Computed values

We ran r²SCAN+rVV10 on rev-vdW-DF2 geometries on an ordered monolayer of the amine C4H11N (R-NH2 → RNH2*, R = butyl) on unmodified platinum (111) (packing density 4.28 molecules/nm², 2 per supercell) (remark: not checked against measurements) and found that its reaction energy per molecule (from the uncoated surface and the gas, negative if favourable) is -1.42 eV and its work function of the uncoated surface is 5.84 eV.
When a N-on-O substitution (N_O) in rhombohedral LaAlO3 [R-3c, #167] (charge +3, C1 symmetry, local vibrational mode: the 3rd highest of 3 found about its light atoms) is calculated with PBEsol at r²SCAN's lattice (remark: its lab check passed, but had no case like this; may lie within the host's longitudinal optical band), the harmonic wavenumber is 759 cm-1.
When Mg on Ba's site in rhombohedral BaTiO3 [R3m] is calculated with DD-RSH-CAM (remark: this charge state isn't settled), the distance from the Mg atom to its nearest neighbour, O (charge +4) is 2.07 Å and the displacement of the Mg atom from the lattice site (charge +4) is 0.84 Å.
We ran harmonic transition-state theory on r²SCAN+rVV10//rev-vdW-DF2 on the reaction Ru(EtCp)2* → Ru(EtCp)* + (EtCp)* on Ru(10-15) (remark: the same calculation in rev-vdW-DF2 missed its lab check on barriers; an adsorbate's ring lies on the surface, and has nearly left its metal) and found that its log10 of the forward rate constant in s⁻¹ (200 °C) is 11.6, its log10 of the forward rate constant in s⁻¹ (300 °C) is 11.8, its log10 of the forward rate constant in s⁻¹ (400 °C) is 11.9 and its log10 of the backward rate constant in s⁻¹ (300 °C, per site at unit coverages) is -8.2.
We ran r2SCAN meta-GGA on H_i near a-SiO2 on β-Ga2O3(-201) (5.2 Å into the β-Ga2O3 from interface 1, bonded to 1 O at charge +1, bonded to 1 Ga at charge -1, Fermi level at the VBM of β-Ga2O3, against H2 molecules) (remark: one site in one model; its depth differs with its charge; not checked against measurements) and found that its formation energy (charge +1) is -2.26 eV.
We ran HSE06 on r²SCAN+rVV10 geometries on AlN, layered hexagonal, buckling suppressed by constraint, Zr dopant on 6.25% and compensating V_cation on 2.08% of cation sites (wz (0001) in-plane lattice, ε∥ = -2%, 1 SQS, Al44Zr3N48) (remark: not checked against measurements) and found that its highest filled level relative to the wurtzite film's (aligned at the anions) is 0.23 eV and its lowest empty level relative to the wurtzite film's (aligned at the anions) is 0.14 eV.
When solid Y(C9H15O2)3(bipy) (C9H15O2 has SMILES CC(C)C(=O)C=C([O-])C(C)C) (molecular crystal, space group P-1, Z = 4 in the primitive cell, hypothetical structure based on the Er analogue) is calculated with PBE0-D4//rev-vdW-DF2 (remark: the same calculation in rev-vdW-DF2 missed its lab check on differences between like compounds), the static sublimation energy (no vibrations) is 164.6 kJ/mol, the sublimation enthalpy at 298 K (estimated as the static energy minus 2RT) is 159.7 kJ/mol and the D4 dispersion part of the static sublimation energy is 199.5 kJ/mol.
When CH3O on Rh(111) with 1.9 preadsorbed MeCp ligands per nm² (surface cell area 1.57 nm²) is calculated with RPBE//rev-vdW-DF2 (remark: the same calculation in rev-vdW-DF2 missed its lab check on clean surfaces), the formation energy (against CH4(g), H2O(g) and H2(g)) is 1.85 eV.
When the Zr-Cu pair (Zr_Hf–Cu_i) in monoclinic HfO2 (q = 0, S = 1/2, approximately C1 symmetry) is calculated with r²SCAN on HSE06 geometries (remark: this charge is never the stable one), the net spin on all the Cu atoms is 0.25 electrons, the net spin on all the Hf atoms is 0.18 electrons, the net spin on all the O atoms is 0.34 electrons and the net spin on all the Zr atoms is 0.23 electrons.
When an O atom (neighbours Ga at 1.85 Å (which has 3 O), Ga at 1.92 Å (4 O), Ga at 2.05 Å (5 O); 2.36 Å from the defect) at an O vacancy holding one H (charge +1; as H on metal; the missing O was bonded to 3 Ga; nearest metals Ga at 1.7 Å, Ga at 2.1 Å, Ga at 2.2 Å, Ga at 3.4 Å and Ga at 3.6 Å) in a-In-Ga-O (cation ratio In:Ga = 1:5) is calculated with r²SCAN ΔSCF (remark: not checked against measurements; a learned potential made the glass; the structure isn't a minimum in HSE06; without the cell's charged background, about 0.2 eV higher per unit of positive charge), the core-level O 1s binding-energy shift (relative to its element's mean in the defect-free film) is 0.34 eV.
When Hf on Al's site next to a vacancy of Al in θ-Al2O3 [C2/m] (charge -1, spin 1/2, on the Al site with 4 O at a mean 1.77 Å and the Al site with 6 O at a mean 1.93 Å, about Cs symmetry, nucleus: Al with 6 O at 1.80 to 2.08 Å, part of the defect, 6.32 Å from the atom with the most spin) is calculated with HSE06 hybrid DFT (remark: the isotropic part lacks core polarization), the isotropic ²⁷Al hyperfine coupling a is -0.04 MHz and the axial ²⁷Al hyperfine coupling b (A∥ = a + 2b) is 0.07 MHz.
We ran r2SCAN meta-GGA on a freestanding [110]-oriented nanowire, 0.79 nm in diameter, of Al3Hf [I4/mmm, #139] (D0₂₂ structure, 16 atoms per repeat, Al12Hf4) (remark: magnetic here, unlike the bulk, perhaps spuriously) and found that its mean change in bond length on relaxing from the ideal cut is -2.6 % and its largest distance between nuclei across the wire is 6.3 Å.
When the MoO3(C6H5O)(OH)²⁻ ion in water solution (distorted trigonal bipyramidal, singlet, ligand bound by 1 phenolic O; ligand, in any protonation state: phenolate) is calculated with ωB97M-V/SMD//B3LYP-D4 with no outer waters, the intrinsic atomic orbital charge on Mo is 1.83 e, the intrinsic atomic orbital charge on the phenolate ligand is -0.76 e, the mean intrinsic atomic orbital charge per oxo ligand is -0.84 e, the intrinsic atomic orbital charge on the hydroxide ligand is -0.56 e and the intrinsic atomic orbital charge on the most positive H is 0.378 e.
We ran LAK on r²SCAN geometries on a Zn atom (bonded to 4 O; 2.56 Å from the defect) at an O vacancy holding two H (charge +2; as one H on metal and a hydroxyl; the missing O was bonded to 4 Zn; nearest metals Zn at 1.9 Å, Zn at 1.9 Å, Zn at 2.1 Å, Zn at 3.2 Å and Zn at 3.4 Å) in a-In-Zn-O (cation ratio In:Zn = 1:3) (remark: such values missed their lab check; a learned potential made the glass) and found that its quadrupole coupling C_Q of ⁶⁷Zn is 13.8 MHz.
We ran HSE06 hybrid DFT on N on O's site next to Sn on In's site in bixbyite In2O3 [Ia-3] (charge +1, spin 1/2, on the In site with 6 O at a mean 2.18 Å, about C1 symmetry, nucleus: O with 4 In at 2.10 to 2.24 Å, 2.92 Å from the atom with the most spin) and found that its isotropic ¹⁷O hyperfine coupling a is -5.59 MHz, its axial ¹⁷O hyperfine coupling b (A∥ = a + 2b) is -6.56 MHz, its quadrupole coupling eQVzz/h of ¹⁷O is -2.35 MHz, its field-gradient asymmetry η is 0.72, its net spin on the atom (in its Voronoi cell) is 0.033 electrons and its net s spin on the atom (in its PAW sphere) is 0.001 electrons.
When Zn-site Al near the a-Al2O3/a-InGaZn4O7 interface (z = 1.5 Å into a-InGaZn4O7 (z = 0 at interface 2), bonding neighbors: 4 O) is calculated with r2SCAN meta-GGA (remark: one site in one model; shallow levels aren't counted), the stable charge across the gap of amorphous InGaZn4O7 is 1 e.